Computed values

[HSE06] tetragonal rutile SnO₂, Zn_Sn–Ta_Sn complex, lowest-energy structure taken separately for each charge (remark: not checked against measurements): minimum eigenvalue of the elastic dipole tensor P(q = -1), electron chemical potential at the VBM (positive for a defect that expands the host) = -2.3 eV, middle of the three eigenvalues of the elastic dipole P, charge state q = -1, Fermi level pinned at the VBM, P > 0 for expansion = -1.3 eV, P_1 in the -1 charge state for E_F = E_v (elastic dipole principal values ordered P_1 ≥ P_2 ≥ P_3, positive for dilatation of the crystal) = 1.9 eV
[HSE06] zircon-type HfSiO₄, La_Hf–B_Si complex, lowest-energy structure taken separately for each charge (remark: the supercell may bias an open shell's anisotropy; not checked against measurements): minimum eigenvalue of the elastic dipole tensor P(q = -1), electron chemical potential at the VBM (positive for a defect that expands the host) = 14.6 eV, middle of the three eigenvalues of the elastic dipole P, charge state q = -1, Fermi level pinned at the VBM, P > 0 for expansion = 15.4 eV, P_1 in the -1 charge state for E_F = E_v (elastic dipole principal values ordered P_1 ≥ P_2 ≥ P_3, positive for dilatation of the crystal) = 17.8 eV
[r2SCAN] MgO (space group Fm-3m), F on O's site next to Sc on Mg's site, in its lowest form at each charge (remark: the supercell may bias an open shell's anisotropy; not checked against measurements): minimum eigenvalue of the elastic dipole tensor P(q = +1), electron chemical potential at the VBM (positive for a defect that expands the host) = 7.3 eV, middle of the three eigenvalues of the elastic dipole P, charge state q = +1, Fermi level pinned at the VBM, P > 0 for expansion = 8.0 eV, P_1 in the +1 charge state for E_F = E_v (elastic dipole principal values ordered P_1 ≥ P_2 ≥ P_3, positive for dilatation of the crystal) = 10.3 eV
[r2SCAN] wurtzite GaN (space group No. 186), Liᵢ–Cd_Ga complex, lowest-energy structure taken separately for each charge (remark: not checked against measurements): lowest principal value of the force dipole tensor at defect charge q = 0 (positive when it dilates the crystal) = 14.9 eV, second-largest principal component of the elastic dipole tensor for charge state 0 (positive if the defect expands the lattice) = 15.7 eV, highest principal component of the elastic dipole tensor, P_max (charge state 0, positive for expansion of the host) = 16.3 eV
[HSE06] sapphire (Al₂O₃), Zr_Al–Y_Al complex, lowest-energy structure taken separately for each charge (remark: the supercell may bias an open shell's anisotropy; not checked against measurements): lowest principal value of the force dipole tensor at defect charge q = 0 (positive when it dilates the crystal) = 30.1 eV, second-largest principal component of the elastic dipole tensor for charge state 0 (positive if the defect expands the lattice) = 47.4 eV, highest principal component of the elastic dipole tensor, P_max (charge state 0, positive for expansion of the host) = 47.4 eV
[HSE06] monoclinic ZrO2 (space group P21/c), Cl on O's site next to Sc on Zr's site, in its lowest form at each charge (remark: not checked against measurements): minimum eigenvalue of the elastic dipole tensor P(q = +2), electron chemical potential at the VBM (positive for a defect that expands the host) = 6.4 eV, middle of the three eigenvalues of the elastic dipole P, charge state q = +2, Fermi level pinned at the VBM, P > 0 for expansion = 8.3 eV, P_1 in the +2 charge state for E_F = E_v (elastic dipole principal values ordered P_1 ≥ P_2 ≥ P_3, positive for dilatation of the crystal) = 13.6 eV
[r2SCAN] monoclinic HfO₂ (space group No. 14), Sn_Hf–Mg_Hf complex, lowest-energy structure taken separately for each charge (remark: not checked against measurements): minimum eigenvalue of the elastic dipole tensor P(q = -2), electron chemical potential at the VBM (positive for a defect that expands the host) = -4.4 eV, middle of the three eigenvalues of the elastic dipole P, charge state q = -2, Fermi level pinned at the VBM, P > 0 for expansion = 2.0 eV, P_1 in the -2 charge state for E_F = E_v (elastic dipole principal values ordered P_1 ≥ P_2 ≥ P_3, positive for dilatation of the crystal) = 9.2 eV
[DD-r²SCAN] sinoite (Si₂N₂O), Sc_Si, lowest-energy structure taken separately for each charge (remark: not checked against measurements): minimum eigenvalue of the elastic dipole tensor P(q = -1), electron chemical potential at the VBM (positive for a defect that expands the host) = 7.9 eV, middle of the three eigenvalues of the elastic dipole P, charge state q = -1, Fermi level pinned at the VBM, P > 0 for expansion = 15.0 eV, P_1 in the -1 charge state for E_F = E_v (elastic dipole principal values ordered P_1 ≥ P_2 ≥ P_3, positive for dilatation of the crystal) = 20.3 eV